First-principles data

Within DFT (PBEsol), tetragonal Nb4TiC4 (I4/m) is found to have a lowest optical phonon frequency at Γ (imaginary shown as negative) of 208.9 1/cm. The (110) surface of Pd3Se4 (C2/m) (10.9 Å film) was studied in r2SCAN meta-GGA, where its surface energy γ equals 0.49 J m-2. Within HSE06 hybrid DFT, the (100) face of monoclinic Pd3Pt2Fe4 (C2/m) (4.0 Å thick layer) (remark: doubtful) is found to have a WF of 4.38 eV. A neutral C vacancy (site 1 of 5) in ZrTi3CrC5 (R3m) (40-atom cell) was studied in r2SCAN+rVV10 (remark: doubtful: the cells may differ in a second way, such as a distortion that only some of them made, so their differences needn't come from the stated change), where its density of states N(E) averaged over approximately EF ± 0.4 eV equals 0.324 states/eV per atom.